crystal	symmetry	method	remark	energy of formation [eV per atom]
Ta3Mo4	R-3m	r2SCAN+SOC	doubtful: it includes the strain energy of another functional's geometry	-0.20
YbHg3	P63/mmc	mBEEF	doubtful: it includes the strain energy of another functional's geometry	-0.52
Y2Sc2In2O	I4/mmm	r2SCAN meta-GGA	-	-1.40
ScAsO4	P21/c	r2SCAN meta-GGA	-	-2.40
LaInZnTe2Se	Pm	MACE-MPA-0 (machine-learned potential)	-	-0.93
IrPt2B2	C2/m	SCAN+rVV10	doubtful: it includes the strain energy of another functional's geometry	-0.22
K2NiCl5	I4mm	r2SCAN+rVV10	-	-1.58
ordered Hf1.5Ti0.5Ru	Amm2	DFT (PBEsol)	-	-0.46